Simulation summary

| crystal | space group | system | experiment | theory | remark | electron affinity [eV] |
|---|---|---|---|---|---|---|
| Li$_{2}$TiO$_{3}$ (lithium titanium oxide) | Immm, no. 71 | (010)-oriented surface, 7.9 Å thick film | - | DFT (r2SCAN) | - | 2.67 |
| GeSiO4 | P21/c | (001) surface, 7.1 Å film | - | DFT-PBE | - | 4.14 |
| Ba$_{2}$PtH$_{6}$ (barium platinum hydride) | Cmce, no. 64 | (110)-oriented surface, 5.4 Å thick film | - | hybrid DFT (HSE06) | - | 1.36 |
| ordered PtS$_{0.25}$Se$_{1.75}$ | Pm, no. 6 | 2D sheet, 2 monolayers | - | rev-vdW-DF2 | doubtful | 5.00 |
| Bi$_{3}$S$_{6}$Sb | - | 2D sheet | - | DFT (r2SCAN) | doubtful | 5.18 |
| BaSnS2 | P21/c | (010) surface, 12.0 Å film | - | HSE06@PBE | - | 1.71 |
| ZnSiPAs | R3m | (11-20) surface, 5.8 Å film | - | DFT-PBE | - | 4.89 |
| B$_{2}$CSe | R3m, no. 160 | 2D sheet, 2 monolayers | - | r2SCAN+rVV10 | - | 3.41 |
| ilmenite CdO$_{3}$Sn | R-3, no. 148 | (0001)-oriented surface, 9.9 Å thick film | - | DFT (LDA) | - | 5.00 |
| PbBr2 | P63mc | sheet, 1 layer | - | DFT (r2SCAN) | - | 4.05 |
| Sn3ZnO4 | Pmm2 | sheet, 2 layers | - | PBE+D3(BJ) | doubtful | 3.36 |
| SnGeSb2Te5 | Cm | (010) surface, 6.1 Å film | - | DFT-PBE | - | 3.64 |
| AlP (aluminum phosphide) | - | 2D sheet | - | DFT (r2SCAN) | - | 2.75 |
| matlockite-type BiClO | - | 2D sheet, 2 monolayers | - | r2SCAN+D4 | - | 4.71 |
| rock-salt BaS | Fm-3m, no. 225 | (110)-oriented surface, 13.7 Å thick film | BaS (cubic, Fm-3m): electron affinity 0.84 eV (800 K) | BLYP+D3(BJ) | - | 1.05 |
| Hg4ZnTe5 | R3m | (11-20) surface, 9.1 Å film | - | DFT-PBEsol | - | 4.19 |
| ordered CdS$_{0.5}$Se$_{0.5}$ | P6$_{3}$mc, no. 186 | (10-10)-oriented surface, 3.7 Å thick film | - | HSE06@PBE | - | 3.72 |
| ordered Hf$_{0.5}$Zr$_{0.5}$S$_{1.5}$Se$_{0.5}$ | - | 2D sheet | - | DFT (r2SCAN) | - | 5.13 |
| ScNbO$_{4}$ (scandium niobium oxide) | I4$_{1}$/a, no. 88 | (001)-oriented surface, 10.6 Å thick film | - | DFT-PBE | - | 4.29 |
| ordered Sn$_{0.5}$Ge$_{0.5}$O$_{2}$ | P2$_{1}$/c, no. 14 | (001)-oriented surface, 4.9 Å thick film | - | HSE06@PBE | - | 6.17 |
| ordered Hf$_{0.5}$Ti$_{0.5}$O$_{2}$ | Pmn2$_{1}$, no. 31 | (100)-oriented surface, 7.8 Å thick film | - | DFT-PBE | - | 3.57 |
| wurtzite InSb | - | (10-10)-oriented surface, 16.1 Å thick film | InSb (zincblende, F-43m): electron affinity 4.59 eV (298 K) | DFT-PBE | - | 4.24 |
| Mg$_{3}$SSe$_{5}$Zn$_{3}$ | Cm, no. 8 | (010)-oriented surface, 18.5 Å thick film | - | HSE06@PBE | - | 3.75 |
| wurtzite MgO | P63mc | (10-10) surface, 11.4 Å film | MgO (Fm-3m): electron affinity 1 eV | hybrid DFT (HSE06) | - | 2.19 |
| Al$_{2}$S$_{3}$ (aluminum sulfide) | R-3c, no. 167 | (0001)-oriented surface, 5.4 Å thick film | - | DFT (r2SCAN) | - | 3.80 |
| GeO$_{4}$Ti | I4$_{1}$/a, no. 88 | (001)-oriented surface, 5.1 Å thick film | - | DFT-PBEsol | - | 4.63 |
| Rh2O3 | R-3c | (0001) surface, 7.0 Å film | - | revTPSS | - | 4.39 |
| w-BN | P63mc | (10-10) surface, 6.6 Å film | BN (cubic, F-43m): electron affinity -0.3 eV | HSE06@PBE | - | 1.08 |
| InGaTe$_{5}$ (indium gallium telluride) | I-4, no. 82 | (100)-oriented surface, 11.9 Å thick film | - | HSE06@PBE | - | 4.11 |
| corundum-type In$_{2}$O$_{3}$ | - | (0001)-oriented surface, 4.8 Å thick film | In2O3 (Ia-3): electron affinity 4.5 eV | HSE06@PBE | - | 4.12 |
| BiS$_{4}$SbSn | R3m, no. 160 | 2D sheet, 2 monolayers | - | r2SCAN+rVV10 | doubtful | 5.31 |
| vacancy-ordered double perovskite Br$_{6}$K$_{2}$Pt | - | (111)-oriented surface, 12.2 Å thick film | - | HSE06@PBE | - | 4.75 |